{"formula": "tin sesquioxide", "sg": "No. 148", "case": "atomically thin sheet, 1 monolayer", "xc": "DFT-HSE06", "conduction band minimum below the vacuum level [eV]": 2.21}
{"formula": "MgScNiCu", "sg": "No. 216", "xc": "r2SCAN+rVV10", "electronic density of states near the Fermi level (within about 0.2 eV) [states/eV per atom]": 0.634, "mean magnitude of the group velocity on the Fermi surface [10⁵ m/s]": 5.617}
{"formula": "Hf₃ZrRh₂", "sg": "No. 123", "case": "neutral vacant hafnium site (13-fold site), pure-element reservoirs, 24-atom supercell", "xc": "vdW-DF3-opt1", "remark": "doubtful: it includes the strain energy of another functional's geometry", "E_form [eV]": 2.74}
{"formula": "Cr₆AlP", "sg": "No. 200", "case": "selenium-for-phosphorus substitution, 1/4 substitution", "xc": "DFT-r2SCAN", "electronic density of states near the Fermi level (within about 0.4 eV) [states/eV per atom]": 0.684}
{"formula": "CoNiInSb", "sg": "No. 4", "case": "(100) face, 4.9 Å thick film", "xc": "DFT-r2SCAN", "net spin moment [μB per atom]": 0.49}
{"formula": "FeZrAs₂", "sg": "No. 129", "xc": "DFT-r2SCAN", "electronic density of states near the Fermi level (within about 0.4 eV) [states/eV per atom]": 0.507}
{"formula": "Al2BP2As", "sg": "I-4m2", "case": "(100) surface, 3.6 Å film", "xc": "DFT-HSE06", "remark": "doubtful: it includes the strain energy of another functional's geometry", "specific surface energy [J m⁻²]": 0.62}
{"formula": "Fe4Pd4Ni5", "sg": "I4/m", "case": "(100) surface, 4.7 Å film", "xc": "DFT-PBEsol", "electronic density of states near the Fermi level (within about 0.2 eV) [states/eV per atom]": 0.789, "largest single-site spin moment (m_max) [μB]": 3.161}
{"formula": "CaNiSb₂", "sg": "No. 129", "case": "(100) face, 8.6 Å thick film", "xc": "r2SCAN+rVV10", "remark": "doubtful", "electron work function [eV]": 4.03}
{"formula": "Ti₄C₂AsSe", "sg": "No. 187", "case": "neutral vacant titanium site (site 1 of 2), pure-element reservoirs, 32-atom supercell", "xc": "DFT-PBEsol", "E_form [eV]": 4.70}
{"formula": "Hf2TiTe6", "sg": "R-3", "case": "neutral Cu interstitial, 36-atom cell", "xc": "r2SCAN+D3(BJ)", "electronic density of states near the Fermi level (within about 0.4 eV) [states/eV per atom]": 0.401}
{"formula": "PbSO", "sg": "No. 198", "xc": "OFR2", "remark": "doubtful: it includes the strain energy of another functional's geometry", "enthalpy of formation [eV per atom]": -0.42}